DFT results

HSE06 run on cubic Ba2TiPoO6 in Fm-3m finished: calculated band gap = 3.38 eV
r2SCAN run on hexagonal Ni21In14Sn5Sb2 in P6/mmm finished: calculated band gap = 0.00 eV
r2SCAN run on triclinic NaBC7 in P1 finished: calculated band gap = 0.00 eV
r2SCAN run on KVO2(OH)2 in Fdd2 finished: calculated band gap = 4.09 eV
HSE06+D3 run on rock-salt CaS in Fm-3m finished: calculated band gap = 3.29 eV; vs measured: band gap = 4.4 eV (indirect)
HSE06 run on monoclinic NaMg2Al2SbTe4 in C2 finished: calculated band gap = 2.82 eV
HSEsol run on tetragonal Ag3Mg8InGa4Se16 in P-4m2 finished: calculated band gap = 0.00 eV
HSE06 run on ThTe2 in Pnma finished: calculated band gap = 0.50 eV
HSE06 run on Zn2InGaAl2Sn2N8 in Pc finished: calculated band gap = 2.34 eV
HSE06 run on orthorhombic CuHgAlTe3 in C2221 finished: calculated band gap = 1.31 eV
HSE06 run on monoclinic NaAu(SO4)2 in P21/c finished: calculated band gap = 3.52 eV
HSE06 run on monoclinic Sr2CaAl2As2P2 in C2/c finished: calculated band gap = 1.95 eV
HSE06+D3 run on CsInBr3 in P21/c finished: calculated band gap = 1.44 eV
r2SCAN run on hexagonal Al4Mo5ReN12 in P-62m finished: calculated band gap = 0.00 eV
HSEsol run on In16SnSe8S15 in Cm finished: calculated band gap = 1.70 eV
r2SCAN run on orthorhombic Ca2Fe2O5 in Pnma finished: calculated band gap = 1.26 eV
HSE06 run on trigonal BPH in P-3m1 finished: calculated band gap = 3.05 eV
HSE06 run on rhombohedral GdSc15O24 in R-3 finished: calculated band gap = 5.56 eV
HSE06 run on Ta2O5 in C2/m finished: calculated band gap = 3.76 eV; vs measured: Ta2O5 (phase not stated): band gap = 4.0 eV (approximate)
HSE06 run on smithsonite (ZnCO3) finished: calculated band gap = 5.83 eV
r2SCAN+U+rVV10 run on monoclinic TaVO5 in P2/c finished: calculated band gap = 2.37 eV
HSE06 run on tetragonal Cs6W2O9 in I4/m finished: calculated band gap = 3.20 eV
HSE06 run on trigonal GeSi2O6 in P32 finished: calculated band gap = 6.57 eV
r2SCANh run on triclinic Li11AgZr4Nb4Te8O48 in P1 finished: calculated band gap = 2.88 eV